First-principles data

Formula, Method, Remark, Effective work function (EWF) [eV]
Mn₃Mo electrode on a-HfO₂, r2SCAN, a learned potential made the glass; this method failed a lab check: effective work function on HfO₂, 4.004
Ni₃Mn electrode on a-Al₂O₃, r2SCAN, a learned potential made the glass; this method failed a lab check: effective work function on HfO₂, 4.429
Ni₃La electrode on a-ZrO₂, r2SCAN, a learned potential made the glass; this method failed a lab check: effective work function on HfO₂, 3.592
"crystalline Ta₃TiN₄ electrode on a-HfO₂, with 2 interfacial O atoms per nm²", r2SCAN, a learned potential made the glass; this method failed its lab check, 4.184
"crystalline Ru₃Os electrode on a-Al₂O₃, with 4.5 interfacial O atoms per nm²", r2SCAN, a learned potential made the glass; this method failed its lab check, 5.368
"largely disordered NiY electrode on a-ZrO₂, with 2 interfacial O atoms per nm²", r2SCAN, a learned potential made the glass; this method failed its lab check, 3.638
"crystalline Ru₃Zr electrode on a-ZrO₂, with 2 interfacial O atoms per nm²", r2SCAN, a learned potential made the glass; this method failed its lab check, 4.242
crystalline Nb3VC4 on amorphous Al2O3 with 4.5 O/nm² between them, r2SCAN, a learned potential made the glass; this method failed its lab check, 4.262
largely disordered IrPb on amorphous Al2O3, r2SCAN, a learned potential made the glass; this method failed its lab check, 4.094
crystalline VAlN₂ electrode on a-ZrO₂, r2SCAN, a learned potential made the glass; this method failed its lab check, 3.625
"crystalline Hf₃W electrode on a-Al₂O₃, with 4.5 interfacial O atoms per nm²", r2SCAN, a learned potential made the glass; this method failed its lab check, 3.336
"crystalline Nb₃Cd electrode on a-ZrO₂, with 4.5 interfacial O atoms per nm²", r2SCAN, a learned potential made the glass; this method failed its lab check, 3.928
crystalline Zr₃W electrode on a-ZrO₂, r2SCAN, a learned potential made the glass; this method failed its lab check, 3.603
crystalline W3Lu on amorphous HfO2 with 7 O/nm² between them, r2SCAN, a learned potential made the glass; this method failed its lab check, 3.732
"crystalline TiC electrode on a-ZrO₂, with 2 interfacial O atoms per nm²", r2SCAN, a learned potential made the glass; this method failed its lab check, 3.748
crystalline Ta₃Zr electrode on a-ZrO₂, r2SCAN, a learned potential made the glass; this method failed its lab check, 3.782
CoIr electrode on a-HfO₂, r2SCAN, a learned potential made the glass; this method failed a lab check: effective work function on HfO₂, 4.596
largely disordered MoPb on amorphous HfO2 with 4.5 O/nm² between them, r2SCAN, a learned potential made the glass; this method failed its lab check, 4.611
crystalline IrNi electrode on a-HfSiO₄, r2SCAN, a learned potential made the glass; this method failed its lab check, 4.962
largely disordered BeTi on amorphous ZrO2 with 7 O/nm² between them, r2SCAN, a learned potential made the glass; this method failed its lab check, 3.501
"largely disordered AgAl electrode on a-HfO₂, with 7 interfacial O atoms per nm²", r2SCAN, a learned potential made the glass; this method failed its lab check, 3.802
"largely disordered BeRu electrode on a-ZrO₂, with 4.5 interfacial O atoms per nm²", r2SCAN, a learned potential made the glass; this method failed its lab check, 4.284
"crystalline W electrode on a-HfO₂, with 2 interfacial O atoms per nm²", r2SCAN, a learned potential made the glass; this method failed its lab check, 4.030
crystalline HfTl on amorphous Al2O3 with 2 O/nm² between them, r2SCAN, a learned potential made the glass; this method failed its lab check, 3.868
"largely disordered Y₃Ta electrode on a-HfO₂, with 4.5 interfacial O atoms per nm²", r2SCAN, a learned potential made the glass; this method failed its lab check, 3.345
"crystalline Hf₃ZrN₄ electrode on a-HfO₂, with 4.5 interfacial O atoms per nm²", r2SCAN, a learned potential made the glass; this method failed its lab check, 3.761
CaTi electrode on a-HfO₂, r2SCAN, a learned potential made the glass; this method failed a lab check: effective work function on HfO₂, 3.277
crystalline WZrN2 on amorphous HfO2 with 2 O/nm² between them, r2SCAN, a learned potential made the glass; this method failed its lab check, 4.546
"crystalline Nb₃YC₄ electrode on a-Al₂O₃, with 2 interfacial O atoms per nm²", r2SCAN, a learned potential made the glass; this method failed its lab check, 3.683
Ti₃Sb electrode on a-HfSiO₄, r2SCAN, a learned potential made the glass; this method failed a lab check: effective work function on HfO₂, 3.912
Ta₃Si electrode on a-Al₂O₃, r2SCAN, a learned potential made the glass; this method failed a lab check: effective work function on HfO₂, 3.914
InTl electrode on a-HfO₂, r2SCAN, a learned potential made the glass; this method failed a lab check: effective work function on HfO₂, 3.943